Simulation summary

compound, space group, functional, bulk modulus [GPa]
Ca₃GeSe₂S₂, Cc, r²SCAN, 48
LaIr₄Sn₃Sb₉, R3, r²SCAN+rVV10, 111
Zn₂Al₃Sb₃Te₂, C2, r²SCAN, 51
Ni₅Pd₃, R3̄m, r²SCAN, 186
α-BiNbO₄, -, GGA-PBEsol, 87
TiTaFeCoAs₂, P2₁/m, r²SCAN, 180
Y₅Se₂S₅, C2/m, GGA-PBEsol, 80
Ni₅Zn₄Si₂, Immm, r²SCAN, 165
ReCoB, Pnma, r²SCAN, 374
PtSbAs, Pnma, r²SCAN, 106
Cs₂ZnTiTe₄, Fddd, r²SCAN, 13
K2SrAl4Si4, I4/mmm, r²SCAN+rVV10, 37
Hf₈N₅, P4̄m2, r²SCAN, 213
MoCoGa, F-43m, r²SCAN, 202
Zr₅Sn₄O₁₅, P1̄, r²SCAN, 120
Si₂OTeF₄, Cmcm, r²SCAN+rVV10, 18